First-principles data

We ran r²SCAN on PdAg$_{4}$ (#12) and found that its mean interband ε2 from 800 to 2500 nm is 3.3.